Calculated properties

LAK on r²SCAN geometries predicts that GaN:Zr (P63mc, [Zr] = 2.7×10²¹ cm⁻³, 6.25% of Ga sites) (periodic neutral impurities, r2SCAN lattice of the undoped host, spin-orbit coupling neglected) (remark: not checked against measurements; dopant states pin the Fermi level, so the carrier count is an estimate) has a band-center energy of the second-lowest Zr d level in the majority-spin conduction band, referenced to the VBM of 4.71 eV, a bottom of the second-lowest Zr d level in the conduction band in the majority-spin channel, referenced to the valence band maximum of 4.66 eV, an upper edge of the second-lowest majority-spin Zr d resonance in the conduction band relative to the VBM of 4.78 eV, a filling fraction of the second-lowest Zr d level in the conduction band for the majority spin of 0.0 % and a share on Zr of the second-lowest majority-spin Zr d level in the conduction band of 70 %.
HSE06 ΔSCF on r²SCAN+rVV10 geometries gives an N atom (bonded to 2 N, and to Zr of the surface) of intact adsorbed benzotriazole on bare m-ZrO2(-111) surface (coverage = 0.75/nm2) (remark: not checked against measurements; less sure, as electrons probably drifted into a level that the hole pulls down) a core-level N 1s binding-energy shift (relative to N bonded to 2 N in gaseous benzotriazole) of 0.74 eV.
r²SCAN+rVV10 gives a C atom (bonded to 3 H and Pt; C-Pt 2.14 Å) of intact adsorbed Pt(MeCp)Me3 on O-precovered Ru(0001) (0.25 ML, hcp sites, 2×2) (coverage = 0.99/nm2) (remark: partly dissociated, with a bond stretched by over 18%) a shortest C-H bond distance of 1.09 Å, a largest bond length d(C–H) of 1.14 Å and a height above the topmost non-hydrogen atom of the adsorbate-free surface of 1.4 Å.
DFT (r2SCAN) predicts that vacancy-mediated gallium diffusion in OsAl in Pm-3m, cubic (Os-site substitutional–vacancy pair, vacancy also on the Os site) (remark: this method missed its lab check; an upper bound) has an extrinsic diffusion activation energy (fixed vacancy concentration) of 2.81 eV.
DFT (r2SCAN) gives an O atom (bonded to 2 In and 2 Ga; 2.54 Å from the defect) at interstitial H (charge +1; as a hydroxyl; nearest metals Ga at 2.3 Å, In at 2.7 Å, Ga at 3.1 Å, In at 3.3 Å and Ga at 3.3 Å) in non-crystalline In-Ga oxide of metal composition In:Ga = 1:2 (remark: not checked against measurements; a learned potential made the glass; without the cell's charged background, about 0.2 eV higher per unit of positive charge; with the core hole its sign may differ) an initial-state O 1s binding energy relative to the average for oxygen in the defect-free film of 0.22 eV and an initial-state ΔBE(O 1s) vs. the same atom without the defect of 0.04 eV.
ωB97M-V//r²SCAN+rVV10 predicts that the ligand transfer Cl* + SiI(CH3)3 → I* + SiCl(CH3)3, which hands I to a top Cu atom (originally bonded to 3 Cl) on CuCl(110) (A = 1.60 nm² per surface cell) (remark: r2SCAN+rVV10 missed its lab check on barriers; the whole slab distorted, so it may not be the real surface) has an E(TS) − E(adsorbed state) of 1.19 eV, a transition-state energy relative to the separated reactants of 0.44 eV, an Ea,rev (from the adsorbed products) of 0.95 eV and an overall barrier including desorption (largest rise from any state to a later one) of 1.19 eV.
DFT (r2SCAN) gives an extra Sb atom in amorphous TiSi (relaxed from the largest voids, mean over sites) (remark: a learned potential made the glass) an atoms-in-molecules (AIM) charge on Sb at the saddle of the easiest diffusion jump of -0.77 e, a Bader volume of Sb at the saddle point of the lowest-barrier hop of 24.0 Å^3, a magnetic moment of Sb at the easiest hop's saddle of 0 μ_B and a dNN(Sb) at the saddle point of the lowest-barrier hop of 2.60 Å.
r²SCAN on HSE06 geometries predicts that Be_Si–Ti_Si in 4H-SiC (4H phase, net charge 0, total spin 1, silicon h site and silicon k site, approximate point group Cs) (remark: such values missed their lab check; not corrected for spin contamination) has a DSS of 1978 MHz and an unsigned ZFS E value (electron spin dipolar term only) of 351 MHz.
LAK with a full core hole on r²SCAN geometries predicts that an O atom (neighbours Ga at 1.89 Å (which has 5 O), Zn at 2.10 Å (5 O), In at 2.16 Å (5 O), In at 2.37 Å (6 O)) in amorphous In-Ga-Zn oxide (In:Ga:Zn = 2:1:1) (defect-free, quenched sample 5, 1 eV broadening, energy scale calibrated to ZnO's measured peak) (remark: not checked against measurements; a learned potential made the glass) has an oxygen K-edge photoabsorption cross section at peak 1 of 3 of 0.87 Mb, a maximum cross-section σ_max of O K-edge absorption peak 2 of 3 of 0.80 Mb and an O K-edge XANES peak cross-section (peak 3 of 3) of 0.73 Mb.
PBEsol on r²SCAN geometries predicts that Pt_W substitutional defect in amorphous Ta40W35Si25 (mean value over the sites sampled) (remark: not checked against measurements; a learned potential made the glass; only 1 site gave a value; sites were chosen for an easy hop of the host's atom) has a vacancy binding energy, Eb, with a neighbouring W vacancy (positive if attractive) of 0.31 eV, a migration barrier into a neighboring W vacancy of 2.47 eV and an activation energy of the vacancy hop relative to that of W itself (difference in barriers minus vacancy binding) of -0.58 eV.
ωB97M-V/C-PCM//B3LYP-D4 predicts that the aqueous cleavage of the Si-O bond of Si(CH3)2(OH)-OSi(OH)3 (a cluster model of a low-k organosilicate) by OH⁻ with N(CH3)4⁺ (3 further explicit waters, etchant at 1 mol/L, its parts already together, associative path) (remark: this method missed its lab check) has a largest free energy barrier at 25 °C measured from the reactants or any preceding minimum of 86.8 kJ/mol and a per-bond log10 TST rate (rate in s⁻¹) for 1 M preassociated etchant at T = 25 °C of -2.4.
r²SCAN ΔSCF on r²SCAN+rVV10 geometries gives a surface Hf atom (bonded to 6 O, and to I of the adsorbate; 1.6 Å below the adsorbate-free surface's top heavy atom; one of 3 alike) beside intact adsorbed TiI4 on monoclinic HfO2(-111) hydroxylated to 2.3 bridged and 2.3 terminal OH groups/nm² (coverage = 0.76/nm2) (remark: its lab check passed, but had no case like this; a bond of the surface opens; less sure for a transition metal in a compound) an EB(Hf 4f7/2) − EB(substrate Hf 4f7/2) of 0.15 eV, a Hf 4f7/2 initial-state shift vs. the substrate line of 0.15 eV and a final-state (screening) contribution to the Hf 4f7/2 binding energy shift from the substrate line of 0.00 eV.
HSE06 + transition-state theory with a kT/h prefactor gives a near-interface Si dangling bond with three C back-bonds at nitrided SiO2 on polar-face 4H-SiC (0.7 Å into the 4H-SiC from interface 1, the Si face, (0001), of 4H-SiC against nitrided SiO2, total charge -1, reaction: Si-H + H in a bond of the channel → bare Si + H2) (remark: one path at one site in one model; the bonds that change differ from those named; only one step of a longer route, starting from an intermediate; this method missed its lab check) a common logarithm of the forward rate coefficient in s⁻¹, with zero-point correction, at 125 °C of -5.3, a common logarithm of the forward rate coefficient in s⁻¹, with zero-point correction, at 400 °C of 2.4, a log10 of the reverse-reaction rate per second with zero-point vibrational energy correction, 125 °C of 3.6 and a log10 of the reverse-reaction rate per second with zero-point vibrational energy correction, 400 °C of 7.6.
rev-vdW-DF2//r²SCAN+rVV10 predicts that the reaction Zr* + 4 F* + Htfac(g) → ZrF3(tfac)(g) + HF(g) (tfac = trifluoroacetylacetonate) at the added Zr atom (originally bonded to 6 F) on β-ZrF4(100) with one extra ZrF4 unit (A = 1.54 nm² per surface cell) (remark: r2SCAN+rVV10 missed its lab check on which materials etch) has an overall reaction energy per atom removed of 1.33 eV.
rev-vdW-DF2//r²SCAN+rVV10 predicts that the reaction O-H* + O-TiBr3* → (O)2TiBr2* + HBr (later ligand exchange; following O-H* + TiBr4 → O-TiBr3* + HBr; the grafted Ti is bonded to one O and one OH of the surface) on amorphous SiO2 with 4.1×10¹⁴ OH/cm² (lateral cell area of 1.45 nm²) (remark: not checked against measurements; one patch of a glass that a learned potential made) has a reaction energy with products at infinite separation of 0.44 eV, a reaction energy to the adsorbed products, before desorption of 0.13 eV and a desorption energy of the volatile product of 0.32 eV.
HSE06//r²SCAN+rVV10 predicts that a single fluorine adatom on a bare InP(110) surface (remark: the same calculation in r2SCAN+rVV10 missed its lab check on barriers) has a hopping diffusion barrier E_hop along the lowest-barrier direction of 0.572 eV and a hopping diffusion barrier E_hop along the next-easiest direction after the easiest of 0.966 eV.
RPBE predicts that Sb at the coincidence interface of Cu(111) with Ta-terminated trigonal Ta2N(0001) (one solute atom per 0.72 nm², matched at 13:9 surface cells, rotated by 13.9°, Ta2N strained by -1.2% and -1.2%) (remark: not checked against measurements; an idealized interface, with no sites tried inside the Ta2N) has a lowest segregation energy, referenced to a substitutional site in bulk Cu (negative values favour segregation) of -0.37 eV.
hybrid DFT (HSE06) predicts that oxygen-vacancy–nitrogen complex near the interface of an amorphous Al2O3 film on amorphous InGaZnO4 (depth in a-InGaZnO4 = 1.6 Å, relative to interface 2) (remark: one site in one model) has a net magnetic moment (spin only) in charge state +5 of 0.00 μ_B, a d(N–O), shortest bond of the N atom, q = +5 of 1.218 Å and an intrinsic atomic orbital (IAO) partial charge of N in charge state +5 of 0.21 e.
PBEsol ΔSCF on r²SCAN+rVV10 geometries gives an N atom (bonded to 2 C and Hf; one of 2 alike) of intact adsorbed Hf(NEtMe)4 on clean Al(111) (coverage = 0.69/nm2) (remark: its lab check passed, but had no case like this; the hole is probably overscreened in this small cell) an EB(N 1s) (EF = 0, calibrated to one experimental line) of 398.77 eV.
r²SCAN on HSE06 geometries predicts that Ga on Al's site next to Y on Al's site in alpha-Al2O3 in R-3c (charge +1, spin 1/2, about C1 symmetry, nucleus: Ga with 5 O at 1.84 to 2.10 Å, part of the defect, 2.44 Å from the atom with the most spin) (remark: the isotropic part lacks core polarization; in a test radical the isotropic part was over 25% off the all-electron value) has an A_iso(⁶⁹Ga) of -39.8 MHz and a dipolar hyperfine coupling T(⁶⁹Ga) (A∥ = A_iso + 2T) of 0.84 MHz.
CCSD(T)//ωB97X-D3(BJ) predicts that the gas-phase ion-pair formation e⁻ + GaMe2(SiCl3) → GaMe(SiCl3)⁺ + CH3⁻ + e⁻ (remark: not checked against measurements) has a minimum energy thermochemically required for the reaction at 0 K of 9.62 eV.
HSE06-D3(BJ)//r²SCAN+rVV10 gives the ligand transfer F* + HI → I* + HF, which hands I to the added Al atom (originally bonded to 5 F) on α-AlF3(01-12) with one added AlF3 unit (1.92 nm² cell) (remark: not checked against measurements) an E_ads of the reactant prior to reaction (more negative = stronger binding) of -0.82 eV, a net reaction energy including product desorption, relative to the separated reactants of 0.33 eV, an energy of the adsorbed product state with respect to the separated reactants of -0.13 eV and an energy to desorb the gaseous product of 0.46 eV.
RPBE//r²SCAN+rVV10 gives the reaction PH3(g) → PH2* + H* (dissociative adsorption; PH2 goes to the Ga atom and H to the P atom) at two bonded surface atoms (bare Ga and bare P) on clean (110) face of GaAs (lateral cell area of 1.35 nm²) (remark: r2SCAN+rVV10 missed its lab check on barriers) a barrier height referenced to the adsorbed state of 1.15 eV, a transition-state energy relative to the separated reactants of 0.94 eV and an Ea,rev of 1.25 eV.
transition-state theory on r²SCAN+rVV10 gives the reaction Si-O + HF → Si-F + H-O of one molecule with one Si-O bond in amorphous-phase La2Si2O7 (single site chosen for a low-energy product: bond length 1.64 Å, Si under attack bound to 4 O, departing O bound to 1 Si and 2 La with angles of 96° and 108° to that bond) (remark: not checked against measurements; a learned potential made the glass; other bonds change too; the search is unsure in glasses with a metal; the highest of 2 saddles; includes the molecule's move from another atom, where it may react more easily; rough, as the saddle's unstable mode wasn't resolved; a higher saddle may lie on the way; no tunnelling or back reaction) a common logarithm of the rate constant in s⁻¹ at T = 400 °C, given a molecule neighboring the bond of 3.8 and a common logarithm of the rate constant in s⁻¹ at T = 900 °C, given a molecule neighboring the bond of 7.4.